Compound	Space group	Case	Method	Remark	Result	measured
TaAlCa2O6	Fm-3m	-	r2SCAN meta-GGA	-	ε_s 111.8	Ca(Al0.5Ta0.5)O3 (alloy, perovskite, P21/c): static permittivity = 20 (ceramic, microwave frequency)
Mg2OS	Pmmn	+1.6% biaxial strain in the (001) plane	HSE06+BSE	-	index of refraction at 589 nm (excitons included) 2.284	-
Co3ZnY2	R-3m	-	PET-OMat-S (machine-learned potential)	without LO-TO splitting	highest phonon wavenumber at q = 0 (without LO–TO splitting) 253 1/cm	-
NaBa2O3	Immm	-	HSE06 hybrid DFT	without LO-TO splitting	highest phonon wavenumber at q = 0 (without LO–TO splitting) 491 1/cm	-